Q: What does DFT-HSE06 give for K2PdSe2 (Cmc21, No. 36) (remark: doubtful: it includes the strain energy of another functional's geometry)?
A: The formation energy is -1.04 eV/atom.

Task: estimate the DFT-r2SCAN result for Ca2S3Sr (P-3m1, No. 164).
Answer: Debye temperature ΘD from the average sound velocity 414.9 K